GGA-PBEsol predicts that Mn4NO (I41md) (remark: not the ground state; without LO-TO splitting) has a top optical phonon of 653 cm-1.